Computed values

Formula; Symmetry; Method; Result
AuK₃Te; Pnma, No. 62; DFT-r2SCAN; "crystallographic density Dx 3.47 g/cm^3; decomposition energy ΔEd (compound minus competing phases) 92 meV per atom; cohesive energy Ec 2.43 eV/atom"
sodium peroxide; P6̄2m, No. 189; r2SCAN0; total magnetic moment per atom 0.00 μ_B/atom
CuZn2AlS4; I-42m; DFT-HSE06; ΔHf -0.98 eV/atom
Pb₂Pd₃S₂; I2₁3, No. 199; r2SCAN+rVV10; total magnetic moment per atom 0.00 μ_B/atom